Calculated properties

Calculations on a (11-20)-oriented AgMnSe2 surface [R3m] (7.3 Å film) with optPBE-vdW (remark: not the ground state) yield a net magnetic moment μ of 1.00 μB/atom.
With DFT-HSE06, we obtain for a (100)-oriented Sc6RuCo surface [I4/mmm] (11.1 Å film) a net magnetic moment μ of 0.35 μB/atom.
With MGGAC, we obtain for the (110) surface of Fe3Ge [Fm-3m] (4.0 Å film) a net magnetic moment μ of 2.23 μB/atom.
With HISS, we obtain for IrCo [Pnma] a net magnetic moment μ of 1.62 μB/atom.
Calculations on RhCo4 [R-3m] with optB88-vdW yield a net magnetic moment μ of 1.42 μB/atom.
Calculations on NaLiReI6 [P312] with DFT-PBEsol (remark: not the ground state) yield a net magnetic moment μ of 0.33 μB/atom.
With DFT-r2SCAN, we obtain for the (001) surface of NaFeGe2O6 [C2/c] (10.5 Å film) (remark: not the ground state) a net magnetic moment μ of 0.50 μB/atom.
Calculations on a (11-20)-oriented Co2Pt2Ni3 surface [R-3m] (5.2 Å film) with r²SCAN+rVV10 yield a net magnetic moment μ of 1.04 μB/atom.
With DFT-r2SCAN, we obtain for a (100) film of AgNiO2 (about 10 Å thick (on the ordered crystal's own axes)) a net magnetic moment μ of 0.25 μB/atom.
With DFT-PBEsol, we obtain for Fe10SnSi [C2/m] a net magnetic moment μ of 1.65 μB/atom.
With HSEsol, we obtain for a (100)-oriented FeRhCu2 surface [I-4m2] (5.5 Å film) a net magnetic moment μ of 1.05 μB/atom.
With DFT-r2SCAN, we obtain for a (001) film of Ti4CSb2 (about 14 Å thick (on the ordered crystal's own axes), with V for the outermost Ti) a net magnetic moment μ of 0.28 μB/atom.
Calculations on the (100) surface of Co3Cu4 [I4mm] (6.2 Å film) with DFT-PBEsol yield a net magnetic moment μ of 0.73 μB/atom.
Calculations on a (110)-oriented CoPt2Pd2 surface [I4/mmm] (3.8 Å film) with DFT-PBEsol yield a net magnetic moment μ of 0.68 μB/atom.
Calculations on a (110)-oriented Fe5Al4Si surface [P4/mmm] (6.0 Å film) with vdW-DF2 yield a net magnetic moment μ of 0.56 μB/atom.
With DFT-PBEsol, we obtain for a (110)-oriented Ta2WMn surface [P4/mmm] (4.4 Å film) a net magnetic moment μ of 0.34 μB/atom.